Computed values

We ran PET-MAD-S 1.6 (machine-learned potential) on Pb3SSe2 (No. 71) and found that its V/N is 28.6 Å3/atom.